DFT results

Crystal & Space group & Case & Functional & Remark & Result \\
\hline
AlN (10-10) surface, NH2:Al = 1:1 and H:N = 1:1 in the top layer, NH2 on Al and H on N & - & reaction N-H* + AlEt3 → N-AlEt2* + C2H6 (first ligand exchange), 0.93 nm² surface cell & r2SCAN+rVV10 & not checked against measurements & energy of adsorption before reaction, with negative values for bound states -1.63 eV; E(separated products) − E(separated reactants) -2.30 eV; E(separated products, best site found) − E(separated reactants) -2.70 eV; E_rxn with the gaseous product still adsorbed, relative to the separated reactants -2.63 eV; E_des (product) 0.33 eV \\
gas-phase reaction CH3CH(CH3)NC(CH3)NC(CH3)CH3 → CH3C(CH3)NC(CH3)N + CH3CHCH3 & - & - & a collision-limit estimate on ωB97M(2)//PBE0-D3(BJ) with Lindemann falloff & not checked against measurements & log10 of the upper-bound first-order rate constant (s⁻¹) at 300 °C under 100 Pa of N2 -9.2 \\
Al3Sc & - & open step along [11-2] on the (111) surface, L12 structure, unreconstructed, one layer high, from the vicinal (243) surface with terraces 8.6 Å wide, second lowest-energy edge termination in PBEsol at midway chemical potentials, whose least coordinated atom is Al with 6 neighbours, with 0.33 fewer Sc atoms per period than the crystal and its terraces would have & LDA on rescaled PBEsol geometries & the same calculation in r2SCAN+rVV10 missed its lab check & formation energy per step period at the center of the chemical potential range bounded by the pure elements 1550 meV; E_step per unit length (μ midway between the pure-element limits) 156.7 meV/Å; ledge energy per edge period in equilibrium with a pure aluminum reservoir 1218 meV; ledge energy per edge period in equilibrium with a pure scandium reservoir 1882 meV \\
the reaction Si2H6* → SiH3SiH2* + H* on Mo(110) precovered with 8.9 Cl per nm² & - & 1.12 nm² cell & harmonic transition-state theory on optB88-vdW//rev-vdW-DF2 & the same calculation in rev-vdW-DF2 missed its lab check on clean surfaces' barriers; an adsorbed state may be short-lived; the layer rearranges into a higher form than its reference, and a lower one may exist; the barrier may be far too high, as the top wasn't joined to the reactant; getting through the layer probably has a higher barrier; no saddle, as the path falls straight to the products & log10 k_f(200 °C) in s⁻¹ 1.4; log10 k_f(300 °C) in s⁻¹ 2.9; log10 k_f(400 °C) in s⁻¹ 4.0 \\
the aqueous conversion of [Sb(OH)5(H2O)] (octahedral, singlet) to [Sb(OH)5] (trigonal bipyramidal, singlet) & - & balanced by liquid water & r2SCAN-D4/SMD//B3LYP-D4 with no outer waters & not checked against measurements & standard free energy change ΔG° at 25 °C 16.6 kJ mol⁻¹ \\
EtSH adsorbed on bare bixbyite Y2O3(111) & - & coverage 0.52 per nm², intact & r2SCAN+rVV10 & at best metastable, as a reacted form is lower in r2SCAN+rVV10 & shortest S(adsorbate)-Y(surface) bond length 3.07 Å; largest S-C bond length change upon adsorption 0.012 Å \\
ZnInGaO4 & R3m & oxygen monovacancy (V_O), ordered configuration, O site (1 Ga, 3 Zn neighbors), charge state q = 0, isotropic average & PBEsol (partly with r2SCAN force constants) + T-matrix and Boltzmann transport & the same calculation in r2SCAN missed its lab check; the real, disordered material conducts heat much less well; a lower structure may have been missed; this charge state may not be the stable one & k_L (300 K, defect conc. 1e17 cm⁻³) 23.2 W/mK; κ_L at 300 K with 1 × 10¹⁸ defects/cm³ 23.1 W/mK; phonon contribution to the thermal conductivity at 300 K with 1 × 10¹⁹ defects per cm³ 22.0 W/mK; lattice thermal conductivity at 300 K for a defect concentration of 1 × 10²⁰ cm⁻³ 17.0 W/mK; phononic thermal conductivity at 300 K with 1 × 10²¹ defects per cubic centimetre 9.58 W/mK \\
gas-phase reaction BBr → B + Br & - & - & a collision-limit estimate on PBE0-D3(BJ) & not checked against measurements & upper limit of log10 k∞ (k∞ in s⁻¹) at 200 °C -31.7; upper limit of log10 k∞ (k∞ in s⁻¹) at 300 °C -23.5; upper limit of log10 k∞ (k∞ in s⁻¹) at 400 °C -17.7 \\
gas-phase reaction Y(nPr)3 → YH(nPr)2 + propene & - & - & CCSD(T)//PBE0-D3(BJ) & not checked against measurements; the saddle lies below the separated products & ΔH^‡(298 K), single step 69.4 kJ mol⁻¹ \\
amorphous MoO3 with 4.1 OH per nm² (a model of molybdenum's native oxide) & - & reaction O-[C6H11]* + MoCl5 → O-MoCl4* + [C6H11]Cl at a full inhibitor layer of 3-hexyne (bound by hexyne + H* → C6H11*; 2.7 per nm²), 1.46 nm² cell & optB88-vdW//r2SCAN+rVV10 & not checked against measurements; a structure isn't fully relaxed; from a constrained structure, not a true saddle; one patch of a glass that a learned potential made & transition-state energy referenced to the reactants at infinite separation 1.96 eV; E_a from the adsorbed state 2.91 eV \\
hexafluorobutadiene adsorbed on bare β-Ga2O3(010) & - & coverage 0.73 per nm², intact & HSE06-D3//r2SCAN+rVV10 & not checked against measurements; the surface is metastable, as it has a lower form; at best metastable, as a reacted form is lower in r2SCAN+rVV10; a bond of the surface opens & ΔE_ads (negative means binding) -2.68 eV \\
aqueous Si-Ge scission with OH⁻ as the etching species (Si(GeH3)2(OH)-GeH3 cluster for SiGe) & - & associative pathway, 3 additional explicit waters, etchant concentration 1 mol/L & r2SCAN-D4/SMD//B3LYP-D4 & this method missed its lab check & Gibbs free energy of association of the separated reactants into the reactant complex at 25 °C -21.0 kJ mol⁻¹; Gibbs free energy of the first transition state (Si-O bond formation) relative to the separated reactants at 25 °C 38.2 kJ mol⁻¹; ΔG(INT1, adduct) at 25 °C relative to separated reactants 7.8 kJ mol⁻¹; relative free energy of TS2 at 25 °C (Si-Ge cleavage, separated reactants taken as zero) 17.6 kJ mol⁻¹; free energy of intermediate 2, with the bond cleaved and a new group on the centre, relative to the isolated reactants at 25 °C -19.4 kJ mol⁻¹; relative Gibbs energy of the third transition state (hydrogen transfer, 25 °C, separated reactants = 0) -17.9 kJ mol⁻¹ \\
Sr–Hg pair (neutral atoms, isolated) & - & lowest-energy spin-unrestricted solution found & scalar-relativistic r2SCAN & - & total spin squared ⟨S²⟩ at an interatomic distance of 0.8 Å 2.03; total spin squared ⟨S²⟩ at an interatomic distance of 0.9 Å 2.02; total spin squared ⟨S²⟩ at an interatomic distance of 1 Å 2.02; total spin squared ⟨S²⟩ at an interatomic distance of 1.1 Å 2.02; total spin squared ⟨S²⟩ at an interatomic distance of 1.2 Å 2.01; total spin squared ⟨S²⟩ at an interatomic distance of 1.3 Å 2.01 \\
gas-phase dissociation SiMe2(OSiMe3)⁺ → SiMe(OSiMe3)⁺ + CH3 & - & - & ωB97M-V//ωB97X-D3(BJ) & not checked against measurements & fragmentation energy at 0 K 4.13 eV \\
Si(110), with one H on each top Si atom & - & etch step (*Si)(*SiH)2SiH + H2O(g) + H2O(g) → (*Si)(*SiH)SiH(OH) + *SiH2 + H2O(g) (H2O breaking the Si-Si chain bond, with a second H2O as the proton's relay), 1.25 nm² cell & transition-state theory on HSE06-D3(BJ)//r2SCAN+rVV10 & r2SCAN+rVV10 missed its lab check on barriers; a lower path may exist & log10 of the rate constant in s⁻¹ for reaction from the adsorbed state at 25 °C -21.9; log10 of the rate constant in s⁻¹ for reaction from the adsorbed state at 250 °C -8.8; log10 of the rate constant in s⁻¹ for reaction from the adsorbed state at 600 °C -1.9 \\
clean TiN(100) surface & - & reaction RuO4 → RuO3* + O* at a full inhibitor layer of 1,3-dimethylimidazol-2-ylidene (bound by IMe → C5H7N2* + ½ H2; 3.4 per nm²), 1.78 nm² surface unit cell, gas-phase pressure of 10 Pa & transition-state theory on rev-vdW-DF2//r2SCAN+rVV10 & not checked against measurements; from a constrained structure, not a true saddle; its electronic state is in doubt; other bonds change too; with estimated vibrations & base-10 logarithm of the per-site net rate in s⁻¹ at 150 °C, assuming no competing reactions 4.3; base-10 logarithm of the per-site net rate in s⁻¹ at 250 °C, assuming no competing reactions 4.3; base-10 logarithm of the per-site net rate in s⁻¹ at 350 °C, assuming no competing reactions 4.2 \\
C2H5* on Al-terminated RuAl(100) & - & - & rev-vdW-DF2 & this method missed its lab check & formation energy with CH4(g) and H2(g) as reference states 0.75 eV \\
D011 NiAl3 & - & - & rev-vdW-DF2 & - & average volume per atom 15 Å3/atom \\
rutile GeO2 & P42/mnm & germanium–oxygen divacancy (V_Ge–V_O), charge -1, spin 1/2, about Cs symmetry, nucleus: O with 3 Ge at 1.87 to 1.92 Å, 2.65 Å from the atom with the most spin, mean of 2 alike & HSE06 & - & ¹⁷O HFC principal value A_ii (lowest in magnitude) -0.14 MHz; ¹⁷O A-tensor eigenvalue of intermediate magnitude -0.40 MHz; largest-magnitude principal value of the ¹⁷O hyperfine tensor -11.3 MHz; core correction A_1c to the ¹⁷O Fermi-contact hyperfine coupling 2.64 MHz \\
OH-terminated amorphous SiO2 (4.1 OH nm⁻²) & - & reaction [CHO2]* + HfCp(NMe2)3 → NMe2* + [CHO2]Hf(C5H5)(NMe2)2 (HfCp(NMe2)3 = (cyclopentadienyl)tris(dimethylamido)hafnium) at a full inhibitor layer of HCOOH (bound by HCOOH + OH* → CHO2* + H2O; 4.1 per nm²), less one molecule per cell,, 1.45 nm² supercell & rev-vdW-DF2//r2SCAN+rVV10 & not checked against measurements; one patch of a glass that a learned potential made; the separated products may be too high; the slab has a lower form & E(separated products) − E(separated reactants) -0.74 eV \\
surface step Ir(CH3C(O)CC(CH3)O)(C2H4)2* → Ir(C2H4)2* + CH3C(O)CC(CH3)O* on the Ir(211) surface & - & - & r2SCAN+rVV10//rev-vdW-DF2 & the same calculation in rev-vdW-DF2 missed its lab check & activation energy (E_a) relative to the adsorbed reactant state 0.27 eV \\
non-polar orthorhombic (Pbcn) HfO2 with Cd on 9.38% of the cation sites and compensating vacancies on 4.69% of the O sites & - & stress-free, one quasi-random Hf29Cd3O61 cell & PBEsol & not checked against measurements & pseudocubic lattice parameter, shortest axis 4.935 Å; median of the three pseudocubic lattice parameters 5.238 Å; longest pseudocubic lattice parameter 5.704 Å \\
bare Cu(111) & - & reaction HfCp(NMe2)3 → C11H22HfN3* + H* (by C-H scission; HfCp(NMe2)3 = (cyclopentadienyl)tris(dimethylamido)hafnium) at a full inhibitor layer of pyrrole (bound by pyrrole → C4H4N* + ½ H2; 4.0 per nm²), 1.48 nm² cell & r2SCAN+rVV10 & not checked against measurements; a product has no bond to the surface, and might desorb; the inhibitors move aside, over an unknown barrier & reaction energy from the separated reactants to the adsorbed products -0.38 eV \\
F–V pair (neutral atoms, isolated) & - & ΔE = E_pair − ΣE_atom, lowest electronic state identified & scalar-relativistic Hartree-Fock & not checked against measurements & E_int at R = 1.5 Å -1.766 eV \\